Computed values

We ran HSE06 on HgSnBi2 (Fm-3m, #225) (3 GPa) and found that its calculated band gap is 0.00 eV.